Calculated properties

Compound & Theory & Electronic DOS in a window of about ±0.4 eV centered on the Fermi energy [states/eV per atom] \\
\hline
metallic rhodium (Rh) & SCAN & 1.266 \\